Computed values

Calculations on Cu2Ru2O5 (space group P1) with r2SCAN meta-GGA yield an E_f of -0.91 eV/atom.
Calculations on Ga₂TiO₄Se (space group No. 139) with r2SCAN+U+rVV10 yield an E_f of -2.03 eV/atom.
With r2SCAN+rVV10, we obtain for MgSc₂TaS₆ (space group No. 74) an E_f of -1.77 eV/atom.
With r2SCAN meta-GGA, we obtain for FePd₂Se₂ (space group No. 72) an E_f of -0.26 eV/atom.
With r2SCAN+rVV10, we obtain for PtWSe3 (space group P21) an E_f of -0.32 eV/atom.
With r2SCAN meta-GGA, we obtain for BaYZrPdAu (space group No. 107) an E_f of -0.51 eV/atom.
With HSE06 hybrid DFT, we obtain for CrRh₃O₆ (space group No. 14) an E_f of -1.25 eV/atom.
Experiment gives WS2 (P63/mmc) a formation enthalpy of -62 kcal/mol (298 K). With r2SCAN+rVV10, we obtain for 1T'-tungsten(IV) sulfide (space group No. 11) an E_f of -0.73 eV/atom.
With r2SCAN meta-GGA, we obtain for Fe₆NiRh₄Ga (space group No. 47) an E_f of -0.27 eV/atom.
Calculations on SnSiF (space group No. 13) (no spin) with r2SCAN+rVV10 yield an E_f of -1.33 eV/atom.
With r2SCAN+rVV10, we obtain for LiMg₃Sb₃ (space group No. 11) an E_f of -0.33 eV/atom.
Calculations on Y3NTe3 (space group Imm2) with r2SCAN+rVV10 yield an E_f of -1.71 eV/atom.
With r2SCAN+rVV10, we obtain for Pt2SnVSe6 (space group P21/m) an E_f of -0.55 eV/atom.
With r2SCAN+rVV10, we obtain for BiPtAlSe₄ (space group No. 12) an E_f of -0.59 eV/atom.
With r2SCAN meta-GGA, we obtain for CaSiO₂ (space group No. 4) an E_f of -2.81 eV/atom.
Calculations on NaHgAs (space group P-62m) with r2SCAN+rVV10 yield an E_f of -0.29 eV/atom.
With r2SCAN meta-GGA, we obtain for Sr2GeO3 (space group P3) an E_f of -2.55 eV/atom.
Calculations on NaBiCu2F8 (space group I422) with r2SCAN+U yield an E_f of -2.34 eV/atom.
With r2SCAN+U, we obtain for Fe9V3O16 (space group P1) an E_f of -1.83 eV/atom.
With r2SCAN meta-GGA, we obtain for HgZnSe2 (space group I-42d) an E_f of -0.55 eV/atom.
With r2SCAN meta-GGA, we obtain for Mg₃Mn₂H₁₆ (space group No. 81) an E_f of -0.09 eV/atom.
Calculations on Mg₁₁Ni₂Mn₇Ge₁₀O₄₀ (space group No. 166) with r2SCAN meta-GGA yield an E_f of -2.22 eV/atom.
Calculations on L12 ZrRh₃ (space group No. 221) with r2SCAN meta-GGA yield an E_f of -0.74 eV/atom.
Calculations on CaY₂Po₄ (space group No. 12) with r2SCAN+rVV10 yield an E_f of -1.43 eV/atom.
With r2SCAN+rVV10, we obtain for ScSb₃S₆ (space group No. 36) an E_f of -0.79 eV/atom.
Calculations on CrMo4O15 (space group Cm) with r2SCAN+rVV10 yield an E_f of -1.97 eV/atom.
Calculations on Cr5C3 (space group R-3m) with r2SCAN meta-GGA yield an E_f of 0.07 eV/atom.
With r2SCAN+rVV10, we obtain for CoBi₃ (space group No. 155) an E_f of 0.12 eV/atom.
With r2SCAN+U, we obtain for copper(II) metaborate (space group No. 7) an E_f of -2.08 eV/atom.
With r2SCAN+U, we obtain for GaRuNbO₆ (space group No. 2) an E_f of -2.11 eV/atom.
Calculations on NiGa2ZrN4 (space group Cm) with r2SCAN meta-GGA yield an E_f of -0.73 eV/atom.
Calculations on strontium hafnium selenide (space group No. 63) with r2SCAN+rVV10 yield an E_f of -1.87 eV/atom.